At the PBEsol on HSE06 geometries level, a tin–vacancy defect pair (Sn(Si)–Vac(O)) in alpha-quartz SiO2 (space group #154) (charge +1, spin 1/2, about C1 symmetry, nucleus: Si with 4 O at 1.60 to 1.62 Å, 3.29 Å from the atom with the most spin) (remark: this charge is never the stable one) shows a local spin population from Voronoi analysis of 0.006 electrons. According to HSE06, gold on a lattice site (Au(Si)) in diamond cubic Si (charge +1, spin 1, about Cs symmetry, nucleus: Si with 4 Si at 2.34 to 2.37 Å, 3.92 Å from the atom with the most spin) (remark: the ground state is unsure) has a local spin population from Voronoi analysis of 0.028 electrons, a s-projected spin magnetization within the atom's PAW sphere of 0.001 electrons, a net p-electron spin within the atom's projector augmented-wave sphere of 0.011 electrons and a d-projected spin magnetization within the atom's PAW sphere of 0.001 electrons. At the r2SCAN on HSE06 geometries level, a silicon–hydrogen defect pair (Si(N)–H(i)) in β-Si3N4 (charge -1, spin 1/2, on the N site with 3 Si at a mean 1.74 Å, about C1 symmetry, nucleus: Si with 3 N at 1.71 to 1.79 Å and 1 Si at 2.14 Å, 2.14 Å from the atom with the most spin) (remark: this charge is never the stable one) shows a local spin population from Voronoi analysis of 0.027 electrons. According to r2SCAN on HSE06 geometries, a nitrogen–hydrogen defect pair (N(O)–H(i)) in monoclinic HfO2 (space group #14) (charge +1, spin 1/2, on the O site with 3 Hf at a mean 2.08 Å, about C1 symmetry, nucleus: Hf with 6 O at 2.03 to 2.21 Å and 1 N at 2.50 Å, 2.5 Å from the atom with the most spin) (remark: this charge is never the stable one) has a local spin population from Voronoi analysis of 0.019 electrons. According to PBEsol on HSE06 geometries, a silicon vacancy defect (Vac(Si)) in 4H-SiC (space group #186) (4H polytype, charge -3, spin 1/2, on the quasi-cubic site of Si, about Cs symmetry, nucleus: Si with 4 C at 1.83 to 1.91 Å, 1.83 Å from the atom with the most spin, mean of 2 alike) (remark: a mean over unlike nuclei or directions) has a local spin population from Voronoi analysis of 0.009 electrons.